compound & space group & system & method & remark & result \\
\hline
ScBAlN3 & P3m1 & - & PBEsol & doubtful & hole effective mass mh* harmonically averaged over directions 1.470 m_0 \\
ordered Hf0.75Zr0.25O2 & I-42m & -1% uniaxial strain along [001] & PBEsol & doubtful & hole effective mass mh* harmonically averaged over directions 1.786 m_0 \\
Sn3N4 & P31c & - & r²SCAN & doubtful & hole effective mass mh* harmonically averaged over directions 1.491 m_0 \\
TiMg2GeO6 & R3 & -0.5% biaxial strain in the (0001) plane & PBE & - & hole effective mass mh* harmonically averaged over directions 1.532 m_0; strain energy 0.756 meV/atom; average in-plane normal stress (+ tensile, − compressive) -2.019 GPa \\